crystal  method  remark  result
Co2FeAl(110) [Fm-3m] deposited on GdScO3(001) [Pnma]  r2SCAN+rVV10 with HSE06 band edges  this method failed a lab check: a barrier's change between two metals on one substrate; 4f levels left out  Schottky barrier to the conduction band 3.12 eV; Schottky barrier to the valence band 3.16 eV
IrO2(110) [P42/mnm] deposited on In2Si2O7(010) [C2/m]  r2SCAN+rVV10 with HSE06 band edges  this method failed a lab check: a barrier's change between two metals on one substrate  Schottky barrier to the conduction band 2.55 eV; Schottky barrier to the valence band 2.23 eV
Ni(100) [Fm-3m] deposited on MoO3(100) [Pnma]  r2SCAN+rVV10 with HSE06 band edges  this method failed a lab check: a barrier's change between two metals on one substrate  Schottky barrier to the conduction band 0.233 eV; Schottky barrier to the valence band 2.97 eV
Cu(110) [Fm-3m] deposited on Rb2TeCl6(110) [Fm-3m]  r2SCAN+rVV10 with HSE06 band edges  this method failed a lab check: a barrier's change between two metals on one substrate  Schottky barrier to the conduction band 0.0784 eV; Schottky barrier to the valence band 3.00 eV
NdSb(100) [Fm-3m] deposited on In2O3(100) [Ia-3]  r2SCAN+rVV10 with HSE06 band edges  this method failed a lab check: a barrier's change between two metals on one substrate; 4f levels left out  Schottky barrier to the conduction band -0.644 eV; Schottky barrier to the valence band 3.25 eV
NiTe2(0001) [P-3m1] deposited on CdBr2(0001) [P63mc] [4H polytype]  r2SCAN+rVV10 with HSE06 band edges  this method failed a lab check: a barrier's change between two metals on one substrate  Schottky barrier to the conduction band 0.591 eV; Schottky barrier to the valence band 3.30 eV
Au(100) [Fm-3m] deposited on CuI(100) [F-43m], lattice match 2  r2SCAN+rVV10 with HSE06 band edges  this method failed a lab check: a barrier's change between two metals on one substrate  Schottky barrier to the conduction band 1.86 eV; Schottky barrier to the valence band 0.694 eV
WSi2 on top of SiGe(001)  r2SCAN with HSE06 band edges  -  Schottky barrier to the conduction band 0.670 eV; Schottky barrier to the valence band 0.365 eV
P63/mmc Pt2B(0001) on Fd-3m Si(111)  r2SCAN+rVV10 with HSE06 band edges  this method failed a lab check: a barrier's change between two metals on one substrate  Schottky barrier to the conduction band 0.925 eV; Schottky barrier to the valence band 0.191 eV
P6/mmm ThNi2(10-11) on Fm-3m SrO(100)  r2SCAN+rVV10 with HSE06 band edges  this method failed a lab check: a barrier's change between two metals on one substrate  Schottky barrier to the conduction band 0.952 eV; Schottky barrier to the valence band 3.82 eV
Cmcm CaAg(010) on Pmn21 Cu2ZnSiS4(010)  r2SCAN+rVV10 with HSE06 band edges  this method failed a lab check: a barrier's change between two metals on one substrate  Schottky barrier to the conduction band 0.414 eV; Schottky barrier to the valence band 2.29 eV
Pm-3m SmRh(110) on F-43m AlSb(110)  r2SCAN+rVV10 with HSE06 band edges  this method failed a lab check: a barrier's change between two metals on one substrate; 4f levels left out  Schottky barrier to the conduction band 0.791 eV; Schottky barrier to the valence band 0.763 eV
a-Sr2Ta2O7/GaN insulator-semiconductor interface  r2SCAN with hybrid band edges  a learned potential made the glass; this method failed a lab check: barrier for electrons  conduction band step from GaN to Sr2Ta2O7 1.82 eV
P63/mmc Co(10-10) on R-3c InF3(10-14), fit 2  r2SCAN+rVV10 with HSE06 band edges  this method failed a lab check: a barrier's change between two metals on one substrate  Schottky barrier to the conduction band 1.66 eV; Schottky barrier to the valence band 4.78 eV
Sn(100) on top of fluorite-structured ThO2(111)  r2SCAN+rVV10 with HSE06 band edges  -  Schottky barrier to the conduction band 2.37 eV
YGe(001) [Cmcm] deposited on SrO(100) [Fm-3m], lattice match 2  r2SCAN+rVV10 with HSE06 band edges  this method failed a lab check: a barrier's change between two metals on one substrate  Schottky barrier to the conduction band 1.00 eV; Schottky barrier to the valence band 3.77 eV
SrMg(100) [Pm-3m] deposited on SrS(100) [Fm-3m]  r2SCAN+rVV10 with HSE06 band edges  this method failed a lab check: a barrier's change between two metals on one substrate  Schottky barrier to the conduction band 0.616 eV; Schottky barrier to the valence band 2.80 eV
NdMg2(100) [Fd-3m] deposited on AlN(10-10) [P63mc], lattice match 3  r2SCAN+rVV10 with HSE06 band edges  this method failed a lab check: a barrier's change between two metals on one substrate; 4f levels left out  Schottky barrier to the conduction band 2.73 eV; Schottky barrier to the valence band 2.91 eV
LaBi(100) [Fm-3m] deposited on K2O(110) [Fm-3m]  r2SCAN+rVV10 with HSE06 band edges  this method failed a lab check: a barrier's change between two metals on one substrate  Schottky barrier to the conduction band 1.06 eV; Schottky barrier to the valence band 2.15 eV
P63/mcm Ti5Si3(10-10) on Pna21 ZnSiN2(010)  r2SCAN+rVV10 with HSE06 band edges  this method failed a lab check: a barrier's change between two metals on one substrate  Schottky barrier to the conduction band 1.99 eV; Schottky barrier to the valence band 2.89 eV
Tl on top of InP(001)  r2SCAN with HSE06 band edges  this method failed a lab check: a barrier's change between two contacts on one III–V crystal; this method failed a lab check: a barrier's change between two nitrides or other such compounds on Si or Ge  Schottky barrier to the conduction band 0.637 eV; Schottky barrier to the valence band 0.699 eV
P42/mnm CrO2(100) on P42/mnm TiO2(100)  r2SCAN+rVV10 with HSE06 band edges  this method failed a lab check: a barrier's change between two metals on one substrate  Schottky barrier to the conduction band 2.26 eV; Schottky barrier to the valence band 1.11 eV
TiGe2(111) [Fddd] deposited on ZnS(10-10) [P63mc]  r2SCAN+rVV10 with HSE06 band edges  this method failed a lab check: a barrier's change between two metals on one substrate  Schottky barrier to the conduction band 1.91 eV; Schottky barrier to the valence band 1.53 eV
Nb(110) on top of ZrO2(100) (polar orthorhombic hafnia type)  r2SCAN+rVV10 with HSE06 band edges  -  Schottky barrier to the conduction band 1.24 eV
Cr(100) [Im-3m] deposited on BaZrO3(100) [Pm-3m]  r2SCAN+rVV10 with HSE06 band edges  this method failed a lab check: a barrier's change between two metals on one substrate  Schottky barrier to the conduction band 0.458 eV; Schottky barrier to the valence band 4.22 eV
Im-3m W(100) on Fm-3m SrSe(100)  r2SCAN+rVV10 with HSE06 band edges  this method failed a lab check: a barrier's change between two metals on one substrate  Schottky barrier to the conduction band 0.178 eV; Schottky barrier to the valence band 2.76 eV
Ti2N(110) [P42/mnm] deposited on MgO(100) [Fm-3m]  r2SCAN+rVV10 with HSE06 band edges  this method failed a lab check: a barrier's change between two metals on one substrate  Schottky barrier to the conduction band 1.57 eV; Schottky barrier to the valence band 5.12 eV
Sb on top of InGaP2(110)  r2SCAN with HSE06 band edges  this method failed a lab check: a barrier's change between two contacts on one III–V crystal; this method failed a lab check: a barrier's change between two nitrides or other such compounds on Si or Ge  Schottky barrier to the conduction band 0.842 eV; Schottky barrier to the valence band 0.891 eV
Co(10-10) [P63/mmc] deposited on LiCl(100) [Fm-3m]  r2SCAN+rVV10 with HSE06 band edges  this method failed a lab check: a barrier's change between two metals on one substrate  Schottky barrier to the conduction band 3.69 eV; Schottky barrier to the valence band 4.21 eV
ZrTe(10-10) [P-6m2] deposited on NaBr(100) [Fm-3m]  r2SCAN+rVV10 with HSE06 band edges  this method failed a lab check: a barrier's change between two metals on one substrate  Schottky barrier to the conduction band 2.97 eV; Schottky barrier to the valence band 2.37 eV
Sb on top of ZnS(001)  r2SCAN with HSE06 band edges  this method failed a lab check: a barrier's change between two contacts on one III–V crystal; this method failed a lab check: a barrier's change between two nitrides or other such compounds on Si or Ge  Schottky barrier to the conduction band 1.74 eV; Schottky barrier to the valence band 1.62 eV
Fm-3m LaMg3(100) on Fm-3m CaO(100), fit 2  r2SCAN+rVV10 with HSE06 band edges  this method failed a lab check: a barrier's change between two metals on one substrate  Schottky barrier to the conduction band 1.28 eV; Schottky barrier to the valence band 4.03 eV